We ran r²SCAN+rVV10 on one adsorbed Cu atom at a B-type step (triangular microfacet) of Cu(111) with an alternating Cu–Ni step edge (remark: the added element's arrangement is assumed) and found that its energy at the step's foot relative to the terrace is -0.783 eV.

We ran RPBE on one adsorbed Rh atom at a B-type step (triangular microfacet) of Rh(111) with an alternating Rh–In step edge (remark: the adatom is metastable, as it's lower once it enters or rearranges the surface; the added element's arrangement is assumed) and found that its energy at the step's foot relative to the terrace is -0.752 eV.

We ran RPBE on a lone Mo adatom on stepped Ru(0001) at the B step (triangular microfacet) and found that its energy at the step's foot relative to the terrace is -0.518 eV.

We ran RPBE on Cu adatom at a close-packed Ir(100) step and found that its energy at the step's foot relative to the terrace is -0.168 eV.